Task: estimate the r²SCAN result for Ge5La3Pt2 in Cmcm, orthorhombic.
Answer: E_f -1.02 eV/atom

Q: What does GGA-PBE give for AuClCsI2 in I4/mmm, tetragonal?
A: The E_f is -0.86 eV/atom.